First-principles data

orthorhombic Ba₂OCl₂ in Cmmm, no. 65 by DFT-PBE => average ε∞ 3.380
rock-salt SrS in Fm-3m by PBE+D3 => average ε∞ 4.675, direction-averaged n(0) 2.162, optical anisotropy Δn (ne − no) 0.000; vs measured: electronic permittivity 4.36 (rock-salt), refractive index 2.107 (at 589 nm, 298 K)
calcite-type ZnCO₃ by DFT (LDA) => average ε∞ 3.476, direction-averaged n(0) 1.864, optical anisotropy Δn (ne − no) -0.248; vs measured: refractive index 1.7, size of the birefringence 0.23 (smithsonite, at 589 nm)
BaSe3 in P-421m by DFT-PBEsol (remark: doubtful) => average ε∞ 9.524, direction-averaged n(0) 3.086
Janus SnSSe, (0001) plane strained biaxially by +2.4% by PBE+D3(BJ) (remark: doubtful) => average ε∞ 11.38
rock-salt CsH in Fm-3m by DFT-PBEsol => average ε∞ 3.296, direction-averaged n(0) 1.815, optical anisotropy Δn (ne − no) 0.000; vs measured: refractive index 1.28 (at 589 nm)
monoclinic AlInY₆N₈ in C2/m, no. 12 by DFT-PBEsol (remark: doubtful) => average ε∞ 9.912
orthorhombic Zn₃MgO₄ in Amm2, no. 38 by DFT-PBE (remark: doubtful) => average ε∞ 4.186, direction-averaged n(0) 2.046
wurtzite BP by PBE+D3 => average ε∞ 9.061; vs measured: BP (zinc-blende, F-43m): electronic permittivity 8.2
SnO2 in P42/nmc by DFT-PBE (remark: doubtful) => average ε∞ 6.117, direction-averaged n(0) 2.473; vs measured: SnO2 (rutile, P42/mnm): electronic permittivity 3.92 (low temperature), refractive index 2 (approximate)
monoclinic TiCl₄ in C2/c, no. 15 by r²SCAN+D3(BJ) => average ε∞ 3.777, direction-averaged n(0) 1.943
Rb4GaTaF12 in P-3m1 by DFT-PBEsol => average ε∞ 2.131